First-principles data

Formula  Space group  Case  Functional  Remark  Largest atomic spin magnetic moment [μB]  measured
Li3Ni3SiO8  #10  -  PBE+U  -  1.210  -
manganese selenide  #194  -  DFT-PBEsol  -  3.851  -
nickel oxide  #166  ε = +3% along [11-20], all other strain components zero  PBE+U  -  1.719  unstrained NiO (NaCl type, rhombohedrally distorted, R-3m): ordered moment 1.8 μB (for Ni)
Gd3Pt7B2  #166  -  PBE+U  -  6.930  -
SrNi2Si2O8  #164  -  PBE+U  -  2.170  -
Ca2Ti2MnO8  C2/m  -  DFT-PBEsol  -  2.390  -
NbCr3Ni2C  Fd-3m  -  DFT-PBE  -  0.000  -
V3Pb4O13Se  R3m  -  PBE+U  -  1.030  -
H4NiO2BrCl  Cm  -  MS2  -  1.645  -
Na4Mn4PAs3  #99  -  DFT-PBEsol  -  3.285  -
inverse trirutile Cr2WO6  #136  ↑↓↑↓ spin stacking of (100) planes  DFT-r2SCAN  -  2.712  Cr2WO6 (P42/mnm): ordered moment 2.14 μB (for Cr, 4.2 K)
CsCrSe2O6  #186  -  DFT-r2SCAN  -  2.880  -
RbCu2FeF6  #225  -  DFT-r2SCAN  -  4.290  -
InCr2FeO4F4  -  sheet  DFT-HSE06  not the ground state  4.093  -
Ca2Tl3VO6  #70  -  PBE+U  -  0.000  -
iron(II) selenate  #63  -  PBE+U  -  3.760  -